cubic YRhTe in F-43m, cubic by HSE06 + spin-orbit coupling => intrinsic carrier concentration at 600 K 7.7e+15 cm⁻³, intrinsic carrier concentration at 900 K 2.6e+17 cm⁻³